Calculated properties

With r2SCAN+rVV10, we obtain for wurtzite GaN with Mg on 16.7% of the cation sites and Hf on 16.7% of the cation sites ((0001) film at +2% biaxial strain, one quasi-random Ga32Mg8Hf8N48 cell) (remark: not checked against measurements) a static dielectric constant in the c-plane, strain-clamped of 10.67 and a κ_33 (static, fixed strain) of 13.69.
With HSE, we obtain for Al₀.₇₅Sc₀.₂₅N (wurtzite), Hf content 6.25% of cation sites, compensating cation vacancies 2.08% of cation sites (fully relaxed, single Al₃₂Sc₁₂Hf₃N₄₈ SQS) a static dielectric constant in the c-plane, strain-clamped of 9.27 and a κ_33 (static, fixed strain) of 14.77.
Calculations on wurtzite GaN doped with O (12.5% of anion sites), charge-compensated by cation vacancies (4.17% of cation sites) (no external stress, supercell composition Ga₄₆N₄₂O₆) with r2SCAN+rVV10 (remark: not checked against measurements) yield a static dielectric constant in the c-plane, strain-clamped of 9.19 and a κ_33 (static, fixed strain) of 10.39.
With DFT-LDA, we obtain for w-Al₀.₆₇Sc₀.₃₃N:Ga with Ga at 16.7% of cation sites ((0001) film, equibiaxial strain -3%, one SQS realization, cell contents Al₂₄Sc₁₆Ga₈N₄₈) (remark: not checked against measurements) a static dielectric constant in the c-plane, strain-clamped of 9.85 and a κ_33 (static, fixed strain) of 11.71.
Calculations on wurtzite AlN with 8.33% Mg and 8.33% Si on the cation sublattice ((0001) film, equibiaxial strain +2%, one SQS realization, cell contents Al₄₀Mg₄Si₄N₄₈) with r²SCAN (remark: not checked against measurements) yield a static dielectric constant in the c-plane, strain-clamped of 8.38 and a κ_33 (static, fixed strain) of 9.72.
With GGA-PBEsol, we obtain for w-GaN:Lu with Lu at 33.3% of cation sites ((0001) film, equibiaxial strain +1%, one SQS realization, cell contents Ga₃₂Lu₁₆N₄₈) (remark: not checked against measurements) a static dielectric constant in the c-plane, strain-clamped of 11.28 and a κ_33 (static, fixed strain) of 14.41.
With HSE, we obtain for w-AlN:Yb with Yb at 4.17% of cation sites (fully relaxed, single Al₄₆Yb₂N₄₈ SQS) a static dielectric constant in the c-plane, strain-clamped of 7.96 and a κ_33 (static, fixed strain) of 9.51.
Calculations on wurtzite AlN with 8.33% Zn and 8.33% Si on the cation sublattice ((0001) film, equibiaxial strain +1%, one SQS realization, cell contents Al₄₀Zn₄Si₄N₄₈) with GGA-PBEsol (remark: not checked against measurements) yield a static dielectric constant in the c-plane, strain-clamped of 8.86 and a κ_33 (static, fixed strain) of 10.46.